First-principles data

C13H9Cl2N5O2S (space group P-1) | r2SCAN+rVV10 | minimum H–N interatomic distance: 1.03 Å | minimum C–H interatomic distance: 1.08 Å | closest N–N contact distance: 1.29 Å | minimum C–N interatomic distance: 1.31 Å | closest C–C contact distance: 1.38 Å | minimum O–S interatomic distance: 1.43 Å
Y3In3HfSe8 (space group R-3m) | r2SCAN+rVV10 shifted to the HSE06 gap | refractive index n (λ → ∞): 2.89 | ε∞: 8.37 | real refractive index (589 nm): 3.43 | birefringence in the long-wavelength limit: 0.226 | birefringence at a wavelength of 589 nm: 0.595 | direct optical absorption onset E_onset at 1 μm⁻¹: 1.80 eV
BaSrZnGe (space group F-43m) | r2SCAN | second-order elastic constant C11: 61.2 GPa | second-order elastic constant C12: 17.8 GPa | second-order elastic constant C44: 24.8 GPa
Ca9In4H (space group I4/m) | r2SCAN | volume: 29.9 Å3/atom